a-SiO<sub>2</sub> with an OH site density of 4.1 sites/nm², reaction O-H* + SiMe2(tBu)(NMe2) → O-SiMe2(tBu)* + HNMe2 (SiMe2(tBu)(NMe2) = (tert-butyl)(dimethylamino)dimethylsilane), 1.45 nm² cell by r2SCAN+rVV10 (remark: one patch of a glass that a learned potential made; the slab has a lower form) -> bond distance of the new Si-O bond in the final state 1.65 angstrom
silicon (001) (clean, 2x1 reconstruction), band of the Si-H stretch of SiH bonded to three Si (one mode per cell) at the reacting site after the step PH3(g) → PH2* + H* (at the two atoms of one dimer (bare Si and bare Si)), 2.4 nm² cell by PBEsol (remark: the product may have lower forms) -> harmonic vibrational wavenumber ν̃ 2100 cm⁻¹
Nb<sub>4</sub>N<sub>3</sub> in I4/mmm, No. 139, W diffusion by exchange with a vacancy, on Nb's site, paired with a vacancy of Nb by RPBE on r2SCAN geometries (remark: the same calculation in r2SCAN missed its lab check) -> diffusion activation energy at constant vacancy concentration 3.45 eV
the gas-phase dissociation SiF2I → SiF2 + I by r2SCAN-D4//ωB97X-D3(BJ) (remark: not checked against measurements) -> energy required to break the bond at T = 0 K 1.52 eV
clean W(110), dicarbonyl(methylcyclopentadienyl)(nitrosyl)molybdenum adsorbed on a full inhibitor layer of butanethiol (bound by BuSH → C4H9* + S* + ½ H2; 2.7 per nm²), less one molecule per cell,, 1.48 nm² cell by optB88-vdW//r2SCAN+rVV10 (remark: not checked against measurements) -> E<sub>ads</sub> of the molecule (negative = bound) -1.14 eV
monoclinic ZrO<sub>2</sub> in P2<sub>1</sub>/c, No. 14, C at an interstitial site (C<sub>i</sub>), charge +3, spin 1/2, about C1 symmetry, nucleus: Zr with 7 O at 2.02 to 2.37 Å, 4.56 Å from the atom with the most spin by DD-PBE0 on HSE06 geometries (remark: this charge is never the stable one; the isotropic part is numerically unsure by about 3 MHz; the isotropic part lacks core polarization) -> a<sub>iso</sub>(⁹¹Zr) -7.81 MHz
rutile SnO<sub>2</sub>, N replacing O paired with H at an interstitial site (N<sub>O</sub>–H<sub>i</sub>), charge 0, atom: N with 1 H at 1.03 Å, 3 Sn at 2.10 to 2.12 Å and 1 O at 2.69 Å, part of the defect by PBEsol ΔSCF on r2SCAN geometries (remark: such values missed their lab check) -> N 1s core-level binding energy shift relative to substitutional N on the O site in charge state -1 2.04 eV
CH<sub>3</sub>NH_ads → CH<sub>2</sub>NH_ads + H_ads on silicon-terminated tetragonal MoSi<sub>2</sub>(112) by r2SCAN+rVV10//rev-vdW-DF2 (remark: the same calculation in rev-vdW-DF2 missed its lab check) -> activation energy (E<sub>a</sub>) relative to the adsorbed reactant state 1.29 eV